{"compound": "4H-SiC", "system": "Si vacancy complexed with a F substitutional on C, 4H polytype, charge 0, spin 1/2, on the hexagonal site of C and the quasi-cubic site of Si, about C1 symmetry, nucleus: C with 3 Si at 1.78 to 1.80 Å, 3.34 Å from the atom with the most spin", "method": "hybrid DFT (HSE06)", "isotropic ¹³C hyperfine coupling constant [MHz]": 38.2, "axial component b of the carbon-13 hyperfine tensor (A∥ = a + 2b) [MHz]": 14.6, "net spin within the atom's Voronoi cell [electrons]": 0.157, "s-projected spin magnetization within the atom's PAW sphere [electrons]": 0.008, "Np↑ − Np↓ in the atom's PAW sphere [electrons]": 0.083}
{"compound": "C", "space_group": "Fd-3m", "system": "O-vacancy complex, charge -2, spin 1, about Cs symmetry, nucleus: C with 4 C at 1.54 to 1.55 Å, 5.14 Å from the atom with the most spin, mean of 2 alike", "method": "PBEsol on HSE06 geometries", "isotropic ¹³C hyperfine coupling constant [MHz]": 12.4, "axial component b of the carbon-13 hyperfine tensor (A∥ = a + 2b) [MHz]": 1.68, "net spin within the atom's Voronoi cell [electrons]": 0.026}
{"compound": "α-quartz SiO2", "space_group": "P3_221", "system": "interstitial F atom complexed with a C substitutional on O, charge 0, spin 1/2, about C1 symmetry, nucleus: C with 1 F at 1.36 Å and 2 Si at 1.82 Å, part of the defect and with the most spin", "method": "DD-PBE0 on HSE06 geometries", "isotropic ¹³C hyperfine coupling constant [MHz]": 87.4, "axial component b of the carbon-13 hyperfine tensor (A∥ = a + 2b) [MHz]": 75.4, "net spin within the atom's Voronoi cell [electrons]": 0.791}
{"compound": "beta-Si3N4", "system": "Si vacancy complexed with a C substitutional on Si, charge 0, spin 1, about C1 symmetry, nucleus: C with 3 N at 1.28 to 1.43 Å, part of the defect, 3.46 Å from the atom with the most spin", "method": "hybrid DFT (HSE06)", "remark": "the ground state is unsure", "isotropic ¹³C hyperfine coupling constant [MHz]": -1.12, "axial component b of the carbon-13 hyperfine tensor (A∥ = a + 2b) [MHz]": 0.26, "net spin within the atom's Voronoi cell [electrons]": 0.000, "Np↑ − Np↓ in the atom's PAW sphere [electrons]": -0.002}
{"compound": "diamond cubic Si", "system": "interstitial C atom complexed with a substitutional In impurity, charge 0, spin 1/2, about Cs symmetry, nucleus: C with 3 Si at 1.80 to 1.83 Å, part of the defect and with the most spin", "method": "r2SCAN on HSE06 geometries", "remark": "sensitive to the k-mesh; rough, as it's sensitive to the k-mesh; in a test radical the isotropic part was over 25% off the all-electron value", "isotropic ¹³C hyperfine coupling constant [MHz]": 97.1, "axial component b of the carbon-13 hyperfine tensor (A∥ = a + 2b) [MHz]": 48.5}